Task: estimate the r2SCAN+U+rVV10 result for perovskite LuMnO3.
Answer: crystallographic density D_x 8.47 g/cm³

Q: What does r2SCAN+rVV10 give for AlSiTe3 (#148) (gap: HSE06, wavelength: 589, thickness: 500)?
A: The calculated Kane parameter E_p for the transition across the lowest direct bandgap is 0.12 eV.

Q: What does HSE give for CaSO4 (#42)?
A: The calculated energy band gap is 8.01 eV.

Q: What does r²SCAN give for Zr7Cu2Te2 (Imm2)?
A: The formation energy is -0.44 eV atom⁻¹.

Q: What does r2SCAN+rVV10 give for magnesium vanadium oxide (MgV2O3) (#164)?
A: The total magnetic moment per atom is 0.00 μ_B/atom.

Q: What does r²SCAN give for LaPt2Al3 (C2/m)?
A: The total magnetic moment per atom is 0.00 μ_B/atom.

Task: estimate the HSE result for lanthanum yttrium tin iodide (LaYSnI2) (#10).
Answer: calculated direct gap E_g^dir 0.39 eV

Task: estimate the r2SCAN+rVV10 result for yttrium bismuth selenide (YBiSe3) (#160).
Answer: crystallographic density D_x 6.22 g/cm³ and atomization energy per atom 4.28 eV atom⁻¹

Task: estimate the r²SCAN result for strontium europium oxide (Sr3EuO4) (#12).
Answer: formation energy -2.97 eV atom⁻¹

Task: estimate the HSE result for Ca3PbSe4 (Pm-3m).
Answer: calculated direct gap E_g^dir 1.48 eV

Q: What does HSE give for Sr2AlNbO6 (Fm-3m)?
A: The total magnetic moment per atom is 0.00 μ_B/atom.

Task: estimate the rev-vdW-DF2 result for NaGe2Cl5 (C2).
Answer: crystallographic density D_x 2.80 g/cm³ and E_hull (compound itself excluded from the hull) 9 meV/atom

Task: estimate the HSE result for Mo3HSI3 (#12).
Answer: calculated direct gap E_g^dir 2.22 eV

Measurements on TiP (P63/mmc) find a density of 4.08 g/cm³ (hexagonal, 298 K).
Task: estimate the GGA-PBE result for TiP (P63/mmc).
Answer: crystallographic density D_x 4.22 g/cm³, E_hull (compound itself excluded from the hull) -135 meV/atom, atomization energy per atom 5.60 eV atom⁻¹ and DOS at E_F 0.39 per eV per atom

Task: estimate the r²SCAN result for Wadsley–Roth TiNb2O7.
Answer: volume 13.4 Å³ per atom

Q: What does r2SCAN+rVV10 give for copper magnesium iodide (Cu2MgI4) (#164)?
A: The total magnetic moment per atom is 0.00 μ_B/atom.